DFT results

| formula | symmetry | system | theory | remark | largest on-site spin moment [μB] |
|---|---|---|---|---|---|
| cubic Cr4Pt2B | Fd-3m, cubic | - | DFT-PBE | - | 2.150 |
| CsNi2As6O18 | Cm | - | PBE+U | - | 1.710 |
| Ruddlesden–Popper Sr3Co2O5Cl2 | - | uniaxial strain ∥ [110]: -0.75% | PBE+D3(BJ) | doubtful | 1.249 |
| trigonal AuCrS2 | P-3m1, trigonal | - | DFT-PBE | - | 2.921 |
| spinel manganese(II) chromite | - | with the lattice vectors of CuCr2O4 | revTPSS | - | 4.216 |
| rhombohedral ScBi2FeO6 | R3, rhombohedral | (0001)-plane biaxial strain: +2.25% | LAK | not the ground state | 4.127 |
| trigonal LiCoFeF6 | P321, trigonal | - | PBE+U | - | 4.420 |
| monoclinic Sr2Cr2Ti4O13 | C2/m, monoclinic | - | PBE+U | - | 2.890 |
| orthorhombic BaCr2P2O10 | Fddd, orthorhombic | - | PBE+U | - | 2.600 |
| tetragonal LiMnNbO4 | P4322, tetragonal | - | DFT-PBE | - | 4.402 |
| orthorhombic SrCaNi4O8 | Pmmn, orthorhombic | - | DFT-r2SCAN | - | 1.120 |
| monoclinic Co3VPO8 | C2/m, monoclinic | - | PBE+U | - | 2.740 |